DFT results

With DFT (r2SCAN), we obtain for Pt9Y2La (R-3m, no. 166) a total magnetic moment per atom of 0.00 μB per atom.
Calculations on CoFe2Mn (I4/mmm, no. 139) with DFT (r2SCAN) yield a total magnetic moment per atom of 0.69 μB per atom.
With r2SCAN+U+rVV10, we obtain for V6Cu7O19 (P-1, no. 2) a total magnetic moment per atom of 0.00 μB per atom.
With r2SCAN+rVV10, we obtain for CoFe6 (R-3m, no. 166) a total magnetic moment per atom of 2.49 μB per atom.